DFT results

1. Mo6NiGa (Pm-3): r2SCAN lattice constant a 4.906 Å, volumetric mass density 9.901 g cm⁻³, average nearest-neighbor distance ⟨dNN⟩ 2.525 Å, average bond length from Ni to its 12 closest atoms 2.743 Å
2. Li₄SrAs₂ (R-3m), (11-20) surface plane, 4.4 Å film: HISS E_vac − E_VBM 3.42 eV